First-principles data

Calculations on rutile-type SiO₂ (-2% axial strain in the [100] direction) with SCAN yield a strain energy of 3.623 meV/atom and a uniaxial stress σ (positive in tension) of -7.219 GPa.

Calculations on MoPt2-type VPt2 (Immm) (-1% biaxial strain in the (001) plane) with MEAM (force field) yield a strain energy of 3.361 meV/atom and an average in-plane stress (tensile positive) of -3.709 GPa.

With PBEsol+D3, we obtain for 3C-SiC (F-43m) (+1% biaxial strain in the (110) plane) a strain energy of 3.648 meV/atom and an average in-plane stress (tensile positive) of 5.506 GPa.

With PBEsol, we obtain for rhombohedral ZnAlSbTe (R3m) (-1% axial strain in the [11̄00] direction) a strain energy of 0.633 meV/atom and a uniaxial stress σ (positive in tension) of -0.707 GPa.

Calculations on orthorhombic perovskite KNbO₃ (+1.6% biaxial strain in (010), no Poisson relaxation) with MS-B86bl yield a strain energy of 5.364 meV/atom and an average in-plane stress (tensile positive) of 4.187 GPa.

Calculations on trigonal Sr₃Ag₂Mg₂P₄ (P3̄m1) (-2% biaxial strain parallel to (101̄0)) with PET-OMAD-S (machine-learned potential) yield a strain energy of 6.671 meV/atom and an average in-plane stress (tensile positive) of -2.434 GPa.

Calculations on monoclinic MgB₂SeS₃ (Cm) (+2.25% biaxial strain in (100), no Poisson relaxation) with PET-OMat-S+D3(BJ) (machine-learned potential) yield a strain energy of 6.648 meV/atom and an average in-plane stress (tensile positive) of 2.593 GPa.

With r2SCAN, we obtain for Mg2Zn3CdS2Se4 (P1) (-1.5% biaxial strain in the (100) plane) a strain energy of 3.751 meV/atom and an average in-plane stress (tensile positive) of -1.719 GPa.

Calculations on Heusler TiCo₂Al (+2.4% biaxial strain parallel to (001)) with SevenNet-0 (machine-learned potential) yield a strain energy of 5.461 meV/atom and an average in-plane stress (tensile positive) of 3.178 GPa.

Calculations on trigonal NaLiTa₂S₄ (P3̄m1) (-1.5% biaxial strain in (0001), no Poisson relaxation) with mBEEF yield a strain energy of 4.984 meV/atom and an average in-plane stress (tensile positive) of -4.141 GPa.

With PBEsol, we obtain for β-Ga₂O₃ (+3% biaxial strain in (010), no Poisson relaxation) a strain energy of 21.74 meV/atom and an average in-plane stress (tensile positive) of 10.68 GPa.

Calculations on monoclinic AuS (C2/m) (-0.75% biaxial strain parallel to (100)) with r²SCAN+D3(BJ) yield a strain energy of 0.641 meV/atom and an average in-plane stress (tensile positive) of -0.618 GPa.